crystal, system, functional, remark, defect-induced shift of the same atom's O K-edge onset [eV], "ΔE_centroid (O K-edge XAS, relative to the same atom without the defect) [eV]"
amorphous gallium-zinc oxide (5:1 Ga:Zn), "O atom (neighbours Ga at 1.84 Å (which has 4 O), Ga at 1.89 Å (4 O), Ga at 1.92 Å (4 O); 2.33 Å from the defect) at an O vacancy (charge +2; the missing O was bonded to 3 Ga; nearest metals Ga at 1.9 Å, Ga at 2.2 Å, Ga at 2.3 Å, Ga at 3.0 Å and Ga at 3.5 Å)", r²SCAN with half a core hole, such values missed their lab check; a learned potential made the glass, 0.82, 0.36